* tapiolite FeTa2O6(101) slab: DFT (r2SCAN) surface energy γ 1.2 J/m^2
* La16CuO16Se3S8(001) slab (Cm): DFT (r2SCAN) (remark: may be polar) surface energy γ 0.8 J/m^2